| crystal | case | method | remark | E_seg vs. substitutional solute in bulk Mo (E_seg < 0: segregation favored) [eV] |
|---|---|---|---|---|
| Au-doped Σ3 (112)[1-10] symmetric tilt grain boundary in bcc Mo | on the Mo site under the strongest compression, 1 solute/0.73 nm² | r2SCAN | this method missed its lab check | -0.07 |